Computed values

- Mo₃TlTe₃(0001) surface in P6₃/m, 9.1 Å film: PBEsol nearest-neighbor distance averaged over all atoms 2.760 Å, film thickness measured between the outermost atomic centers 7.027 Å, minimum nearest-neighbour distance 2.420 Å
- VW₂N₃(010) surface in Amm2, 8.5 Å film: PBE nearest-neighbor distance averaged over all atoms 2.087 Å, film thickness measured between the outermost atomic centers 7.051 Å, minimum nearest-neighbour distance 1.972 Å
- ScZnAlO₄(11-20) surface in R3m, 8.0 Å film: LDA nearest-neighbor distance averaged over all atoms 1.875 Å, film thickness measured between the outermost atomic centers 6.599 Å, minimum nearest-neighbour distance 1.768 Å
- Pt2SSeTe2 in P3m1, (11-20) surface, 5.8 Å film: PBEsol nearest-neighbor distance averaged over all atoms 2.470 Å, film thickness measured between the outermost atomic centers 3.728 Å, minimum nearest-neighbour distance 2.310 Å
- ordered W₀.₇₅Mo₀.₂₅Si₂(010) surface in Immm, 11.8 Å film: PBE nearest-neighbor distance averaged over all atoms 2.567 Å, film thickness measured between the outermost atomic centers 10.32 Å, minimum nearest-neighbour distance 2.523 Å
- PdNi(11-20) surface in R-3m, 4.0 Å film: PBE nearest-neighbor distance averaged over all atoms 2.503 Å, film thickness measured between the outermost atomic centers 2.727 Å, minimum nearest-neighbour distance 2.303 Å
- CsCl-type rhodium aluminide(110) surface, 12.7 Å film: PBE nearest-neighbor distance averaged over all atoms 2.560 Å, film thickness measured between the outermost atomic centers 10.80 Å, minimum nearest-neighbour distance 2.508 Å
- ordered In₀.₅Ga₀.₅P₀.₅Sb₀.₅(11-20) surface in R3m, 4.3 Å film: PBE nearest-neighbor distance averaged over all atoms 2.476 Å, film thickness measured between the outermost atomic centers 3.237 Å, minimum nearest-neighbour distance 2.322 Å
- ordered Cd₀.₅Zn₀.₅O(11-20) surface in P3m1, 10.1 Å film: PBEsol nearest-neighbor distance averaged over all atoms 1.980 Å, film thickness measured between the outermost atomic centers 8.877 Å, minimum nearest-neighbour distance 1.860 Å
- O1-CoO2 in P-3m1, sheet, 2 layers: PBE+D3(BJ) nearest-neighbor distance averaged over all atoms 1.877 Å, z_max − z_min of the atomic positions 6.332 Å, average spacing between neighboring layers 4.446 Å
- CoFe, slab model of the (110) surface, about 8 Å thick, with Ti for the outermost Fe: PBE nearest-neighbor distance averaged over all atoms 2.420 Å, z_max − z_min of the atomic positions 6.484 Å, distance from a substituent to the closest unsubstituted atom of the slab 2.491 Å
- YHg(110) surface in Pm-3m, 13.0 Å film: r2SCAN nearest-neighbor distance averaged over all atoms 3.169 Å, film thickness measured between the outermost atomic centers 10.45 Å, minimum nearest-neighbour distance 3.154 Å